Computed values

Formula; Case; Theory; Result
the intermediate in the aqueous cleavage of the Sn-N bond of Sn(OH)3-NHSn(OH)3 (a cluster model of the oxidised surface of a nitride of Sn) by F⁻; "3 further explicit waters, etchant at 1 mol/L, a path on which the metal first binds the new group; at this point: with the bond whole and a new group other than water on the metal"; B3LYP-D4/C-PCM; "length of the Sn–N bond to the leaving group 2.173 Å; new Sn–F bond length 2.037 Å; angle subtended at the central atom by the added group and the leaving group 91 degrees"
reactant complex of the gas-phase ligand exchange Sn(N(CH3)2)4 + AlH3 → SnH(N(CH3)2)3 + AlH2(N(CH3)2); multiplicity: singlet; ωB97X-D3(BJ); "d(Sn–N) for the bond broken by the reaction 2.13 Å; Mayer bond order of the reaction's scissile Sn–N bond 0.57; d(Al–H) for the bond broken by the reaction 1.64 Å; Mayer bond order of the reaction's scissile Al–H bond 0.73; d(Sn–H) for the bond formed by the reaction 2.39 Å; Mayer bond order (MBO) of the Sn–H bond created during the reaction 0.22"
SnCl4 + SiH3N(CH3)2 → Sn(N(CH3)2)Cl3 + SiH3Cl (ligand exchange, gas phase); -; ωB97X-D3(BJ); "d(Sn–N) of the new bond in the first product 1.98 Å; Mayer bond order of the new Sn-N bond in the first product 0.97; charge on Sn in the first product from Hirshfeld population analysis 0.58 e; length of the newly formed Si–Cl bond in the second product 2.05 Å; BO_Mayer(Si–Cl) of the new bond in product 2 1.13; Hirshfeld charge at the Si center of the second product 0.34 e"
gaseous Sn(NMe2)2; -; PBE0-D3(BJ); "distance from the central Sn to the ligand N atom 2.044 Å; IAO charge on the central Sn 0.67 e; QTAIM atomic charge q(Sn) at the central atom 1.09 e"
gaseous Sn(NEtMe)2; -; PBE0-D3(BJ); "distance from the central Sn to the ligand N atom 2.044 Å; IAO charge on the central Sn 0.66 e; QTAIM atomic charge q(Sn) at the central atom 1.08 e"
second transition state in the aqueous cleavage of the Sn-N bond of Sn(OH)3-NHSn(OH)3 (a cluster model of the oxidised surface of a nitride of Sn) by HF; "3 further explicit waters, etchant at 1 mol/L, a path on which the metal first binds the new group; at this point: Sn-N breaks"; B3LYP-D4/C-PCM; "length of the Sn–N bond to the leaving group 3.204 Å; imaginary frequency magnitude 119 1/cm"
first transition state in the aqueous cleavage of the Sn-N bond of Sn(OH)3-NHSn(OH)3 (a cluster model of the oxidised surface of a nitride of Sn) by HF2⁻; "3 further explicit waters, etchant at 1 mol/L, a path on which the metal first binds the new group; at this point: Sn-F forms and H transfer"; B3LYP-D4/C-PCM; "length of the Sn–N bond to the leaving group 2.215 Å; imaginary frequency magnitude 76 1/cm; tin–fluorine separation along the forming bond 2.436 Å; entering group–reaction centre–leaving group angle 111 degrees"
the first transition state in the aqueous cleavage of the Sn-N bond of Sn(OH)3-NHSn(OH)3 (a cluster model of the oxidised surface of a nitride of Sn) by H2O2 (keeping its O-O bond); "3 further explicit waters, etchant at 1 mol/L, a path on which the metal first binds the new group; at this point: Sn-O forms, Sn-O breaks and H transfer"; B3LYP-D4/C-PCM; "length of the Sn–N bond to the leaving group 2.152 Å; imaginary frequency magnitude 138 1/cm; tin–oxygen separation along the forming bond 2.674 Å; entering group–reaction centre–leaving group angle 80 degrees"